Computed values

At the r2SCAN-D4//rev-vdW-DF2 level, gaseous TiC10H27N3Si in the saturated vapor over solid Ti2(C6H15NSi)2(NMe2)4 (C6H15NSi has SMILES CC[Si]([N-2])(CC)CC) (molecular crystal, space group P21/c, 2 formula units per primitive cell) (remark: the same calculation in rev-vdW-DF2 missed its lab check on differences between like compounds; melting and decomposition are ignored; this method overstates metal-organics' vapor pressures, on average over tenfold) shows a gas-phase mole fraction at the 1 Torr saturation temperature of 5.1e-17. According to rev-vdW-DF2, gaseous Zr2(C6H15NSi)2(NMe2)4 in the saturated vapor over solid Zr2(C6H15NSi)2(NMe2)4 (C6H15NSi has SMILES CC[Si]([N-2])(CC)CC) (molecular crystal, space group P21/c, 2 formula units per primitive cell, hypothetical packing copied from the Ti analogue) (remark: this method missed its lab check on differences between like compounds; melting and decomposition are ignored; this method overstates metal-organics' vapor pressures, on average over tenfold; this functional's sublimation energies depend on the pseudopotentials) has a gas-phase mole fraction at the 1 Torr saturation temperature of 1. At the PBE0-D4//rev-vdW-DF2 level, gaseous OsC8F6HN2O3 in the saturated vapor over solid Os2(C5HF6N2)2(CO)6 (C5HF6N2 has SMILES FC(F)(F)c1cc(C(F)(F)F)[n-]n1) (molecular crystal, space group P-421m, 2 formula units per primitive cell) (remark: the same calculation in rev-vdW-DF2 missed its lab check on differences between like compounds; melting and decomposition are ignored; this method overstates metal-organics' vapor pressures, on average over tenfold) shows a gas-phase mole fraction at the 1 Torr saturation temperature of 1.8e-26. According to rev-vdW-DF2, gaseous GaC8ClH19N in the saturated vapor over solid Ga2(NEt2)2(tBu)2Cl2 (molecular crystal, space group P-1, 1 formula unit per primitive cell) (remark: this method missed its lab check on differences between like compounds; melting and decomposition are ignored; this method overstates metal-organics' vapor pressures, on average over tenfold; a very soft mode may overstate the entropy and pressure; this functional's sublimation energies depend on the pseudopotentials) has a gas-phase mole fraction at the 1 Torr saturation temperature of 0.020.